Simulation summary

We ran r2SCAN+rVV10 on a freestanding ZrO2 membrane with (001) faces and 6 cation layers, derived from the polar oIII polymorph (Pca2_1) (polar axis c, at -1.5% biaxial strain, bare, faces named by its polarization as cut) (remark: not checked against measurements; the film left that phase as it relaxed, and what it became depends on the search) and found that its mean bond length of oxygen with 3 cation neighbours on the positively polarised face is 2.06 angstrom and its mean net Bader charge of O coordinated to 3 metal atoms at the positive polar face is -1.29 e.